DFT results

[r2SCAN+rVV10] TaNb4VN6 in R3, #146: density of states within about 0.4 eV of the Fermi energy = 0.209 states/eV per atom
[PBEsol] Cu11Sb3 in Pm, #6, neutral Sb vacancy (VSb) (site 1 of 3), 28-atom host supercell: density of states within about 0.4 eV of the Fermi energy = 0.288 states/eV per atom
[r²SCAN] Ag9PdCu6 in Pm, #6, dopants close together: density of states within about 0.4 eV of the Fermi energy = 0.270 states/eV per atom, defect pairing energy (negative when pairing is favourable) = 0.145 eV
[r2SCAN+rVV10] Cu6GaO8 in I4/mmm, #139, Cu-site Co (CoCu), sublattice concentration 1/12 (remark: doubtful: the cells may be in different spin or electronic states, so their differences needn't come from the stated change): density of states within about 0.4 eV of the Fermi energy = 0.197 states/eV per atom
[LAK] kagome potassium vanadium antimonide, neutral Sb vacancy (Vac_Sb) (3-fold site), 27-atom host supercell: density of states within about 0.4 eV of the Fermi energy = 0.371 states/eV per atom
[r²SCAN] antiperovskite tetracobalt nitride, Co-site Ir (IrCo) (12-fold site), sublattice concentration 1/32: density of states within about 0.4 eV of the Fermi energy = 0.848 states/eV per atom, spin polarisation in the vicinity of the Fermi level = -78.06 %, M_tot per cell = 53.72 μ_B, highest spin magnetic moment among all atomic sites = 2.112 μ_B
[HSEsol] ZrCo3Si2 in P6/mmm, #191: density of states within about 0.4 eV of the Fermi energy = 0.329 states/eV per atom
[r²SCAN] RhZn2Al6 in P31m, #157: density of states within about 0.4 eV of the Fermi energy = 0.332 states/eV per atom
[r²SCAN] CoIn4 in R-3m, Ga substituting for In (12-fold site), 1 in 28: density of states within about 0.4 eV of the Fermi energy = 0.441 states/eV per atom
[optB86b-vdW] Mg8LaSb6 in R-3: density of states within about 0.4 eV of the Fermi energy = 0.228 states/eV per atom
[r²SCAN] Y3Co3In in Cmcm: density of states within about 0.4 eV of the Fermi energy = 0.843 states/eV per atom, spin polarisation in the vicinity of the Fermi level = -26.64 %, highest spin magnetic moment among all atomic sites = 1.317 μ_B
[LDA] TiS in P63/mmc: density of states within about 0.4 eV of the Fermi energy = 0.644 states/eV per atom
[HSEsol] Y2Co2Ga in P4/mbm, #127, neutral antisite Ga on the Co sublattice (GaCo), 30-atom host supercell: density of states within about 0.4 eV of the Fermi energy = 0.491 states/eV per atom, spin polarisation in the vicinity of the Fermi level = -11.50 %, M_tot per cell = 10.8 μ_B, highest spin magnetic moment among all atomic sites = 1.713 μ_B
[r²SCAN] L12 titanium trialuminide in Pm-3m, #221, Ti-site Pb (PbTi), 6.25% Pb doping: density of states within about 0.4 eV of the Fermi energy = 0.512 states/eV per atom
[HSE06+D3(BJ)] Hf2Ti2Se7Te in Pm: density of states within about 0.4 eV of the Fermi energy = 0.151 states/eV per atom
[r²SCAN] Hf3ZrNi4Ge4 in Pm: density of states within about 0.4 eV of the Fermi energy = 0.370 states/eV per atom, ΔH_mix relative to HfNiGe (Pnma) and ZrNiGe (Pnma) = 0.489 meV per atom